Calculated properties

[rev-vdW-DF2] solid Nb(dmamp)2(NtBu)Cl, hypothetical molecular crystal built by substitution into the Ta analogue's structure, P21/c, 4 f.u. per primitive cell: smallest intermolecular Nb–C separation = 4.11 Å